Formula; Symmetry; Case; Functional; Remark; Result
orthorhombic antiperovskite Sr3SiO; -; +2.4% (001) biaxial strain, out-of-plane dimension fixed; MACE-MPA-0 (machine-learned potential); -; "strain energy 9.415 meV per atom; average of the two in-plane principal stresses (tension taken as positive) 2.274 GPa"
Ti2HfC; P63/mmc; -; OFR2; -; formation energy -0.5 eV atom⁻¹
HgCdBeS3; Cm, monoclinic; -; GGA-PBEsol; without LO-TO splitting; highest-frequency Γ mode without LO–TO splitting 546 cm⁻¹
ordered Mg0.5Zn0.25Hg0.25S0.25Se0.75; Pm, monoclinic; at 1 gigapascals; optB88-vdW; -; orientationally averaged effective hole mass (harmonic average) 0.305 m0
ordered In0.875Ga0.125P0.625Sb0.375; R3m, rhombohedral; -; PET-MAD-S 1.6 (machine-learned potential); -; B0 56 GPa
AlPdAg5; P1, triclinic; at 4 gigapascals; r2SCAN meta-GGA; -; DOS within ~0.2 eV of EF 0.289 states/eV per atom
AuUSb2; P4/nmm, tetragonal; +3% (001) biaxial strain; HSE06 hybrid DFT; doubtful: the result may have an error that comes from the set-up or the analysis; maximum site-projected spin moment 2.275 μ_B
RuCu3Al3; R3m; -; PET-MAD-S 1.6 (machine-learned potential); without LO-TO splitting; highest-frequency Γ mode without LO–TO splitting 379 cm⁻¹
Sn2GeS6; R-3, rhombohedral; -; rev-vdW-DF2; -; volume per atom 22 Å³ per atom
AuMnSc2C; P4/mmm, tetragonal; -; SOGGA; "not the ground state; doubtful"; "maximum site-projected spin moment 1.478 μ_B; magnetocrystalline anisotropy per atom (positive favours an easy axis over an easy plane) -0.120 meV per atom; E_MCA/V (easy axis positive) -1.277 MJ/m³"
Co3Al2Se6; R3; -; GGA-PBEsol; -; net spin moment 0.4 Bohr magnetons per atom
NpNi2Ge2; P4/mmm; -; HSE12; -; maximum site-projected spin moment 3.166 μ_B
Pb3MgSe2Te2; Cmm2, orthorhombic; -; GGA-PBEsol; doubtful; index of refraction n for 193 nm light 1.272
Hg2Cd3Se3Te2; Cm; -; r2SCAN meta-GGA; -; formation energy -0.5 eV atom⁻¹
LuB2C2; P4/mbm, tetragonal; -; optB88-vdW; doubtful: it includes the strain energy of another functional's geometry; formation energy -0.5 eV atom⁻¹
Pt5Se6Te4; P-3m1; -; rev-vdW-DF2; doubtful: it includes the strain energy of another functional's geometry; formation energy -0.3 eV atom⁻¹